Calculated properties

1. gas-phase dissociative ionization e⁻ + SiMe2(OSiMe3) → SiMe2 + OSiMe3⁺ (rearranged) + 2 e⁻: PBE0-D3(BJ)//ωB97X-D3(BJ) (remark: not checked against measurements) minimum energy thermochemically required for the reaction at 0 K 10.62 eV
2. InAs (F-43m) with Ge on 3.7% of the In sites (6.6×10²⁰ cm⁻³), periodic array of neutral dopants, at the undoped r2SCAN+rVV10 lattice, no spin-orbit coupling: TASK on r2SCAN geometries (remark: not checked against measurements; its carriers are neither clearly free nor bound; the conduction band edge is ill-defined) doping-induced energy shift of the bottom level of the split CB edge manifold -0.317 eV, spectral weight (split conduction band edge, lowest level) 75 %, ΔEC on doping, 2nd-lowest sublevel of the split edge 0.560 eV, unfolded spectral weight of the second-lowest component of the split conduction band minimum 23 %
3. BaSnO3 (perovskite), (001) film at +2% biaxial strain, space group Fmmm: PBEsol (remark: not checked against measurements; its symmetry isn't settled) energy cost of straining the stress-free cell 47.2 meV per formula unit, in-plane stress (σxx + σyy)/2 (tensile positive) 5.3 GPa
4. glassy InGaZnO4, O atom (bonded to 1 In, 1 Ga and 1 Zn; 2.78 Å from the defect) at an O vacancy holding one H (charge -1; as H on metal; the missing O was bonded to 3 In and 1 Ga; nearest metals Ga at 1.5 Å, Zn at 1.9 Å, Ga at 2.2 Å, Zn at 3.2 Å and Ga at 3.3 Å): HSE06 on r2SCAN geometries (remark: such values missed their lab check; a learned potential made the glass; metals trap two of the electrons, and in HSE06 such forms are almost never as stable as charge +1) ¹⁷O quadrupolar coupling constant C_Q 5.41 MHz
5. thermal ALD of CoAl on Al/Co-terminated CoAl(110) from CoCl2, then Al(C2H5)3, doses: 10 Pa for 2 s then 100 Pa for 10 s, with 5 s purges: a mean-field microkinetic model on RPBE//rev-vdW-DF2 (worse than guessing on published processes) (remark: this model missed its lab check; growth from the precursor alone may be false; self-limited growth, off the film's composition, with solid C favoured) net Al GPC at 200 °C 0.00 atoms/nm², net Co GPC at 200 °C 4.1 atoms/nm², net Al GPC at 300 °C 0.13 atoms/nm², net Co GPC at 300 °C 4.3 atoms/nm²
6. polar orthorhombic (Pca21) HfO2 with Gd on 12.5% of the cation sites and compensating vacancies on 3.12% of the O sites, (001) film, in-plane biaxial strain +2%, a single quasi-random Hf28Gd4O62 configuration: r2SCAN+rVV10 average Bader charge of Gd 2.21 e, average Bader charge of Hf 2.72 e, average Bader charge of O -1.37 e
7. gas-phase reaction Si(GeH3)(NMe2)3 → Si(NMe2)3 + GeH3: a collision-limit estimate on PBE0-D3(BJ) (remark: not checked against measurements) log10 of an upper bound on the high-pressure rate constant in s⁻¹ at 200 °C -14.4, log10 of an upper bound on the high-pressure rate constant in s⁻¹ at 300 °C -8.6, log10 of an upper bound on the high-pressure rate constant in s⁻¹ at 400 °C -4.5
8. SiMe2(NMe2)2 adsorbed on α-cristobalite SiO2(101) with 4.9 Si-CH3 per nm², intact molecule, surface coverage 0.61 nm^-2: r2SCAN+rVV10 net QTAIM charge of the adsorbate 0.02 e, adsorption-induced vacuum level shift -0.08 eV
9. substrate-free HfO2 film with a thickness of 8 cation layers, cut parallel to the (101) plane of the polar Pca21 crystal, polar axis ∥ c, H2O adsorbed on both sides (2 per side per 36 Å² cell), the positive side losing 1 H⁺ per cell to the negative side: LDA on r2SCAN+rVV10 geometries (remark: not checked against measurements; sensitive to the arrangement of H) electron potential energy in vacuum outside the positive polar surface minus that outside the negative one 1.29 eV
10. reaction Al(C2H5)3Cl* + Ti(N(CH3)2)2Cl* → Ti(N(CH3)2)2(C2H5)Cl* + Al(C2H5)2Cl* on Al-terminated γ-TiAl(110): RPBE//rev-vdW-DF2 (remark: DFT didn't follow the whole path) barrier height from the separately adsorbed reactants 1.54 eV
11. scission of surface-bound CH3C into surface-bound CH3 and a carbon adatom on the Si termination of Mo5Si3(110): rev-vdW-DF2 (remark: this method missed its lab check) activation energy from the adsorbed reactant 2.29 eV
12. wurtzite gallium nitride, vacancy–scandium complex (v_N–Sc_Ga), net magnetization 0 μB (q = +3), 1 μB (q = +2), metastable geometry for q = +2: HSE06 (remark: the pair isn't bound at some charges) mass-weighted atomic displacement between the relaxed +3 and +2 charge states 6.23 amu^½ Å, max. atomic displacement, +3/+2 0.76 angstrom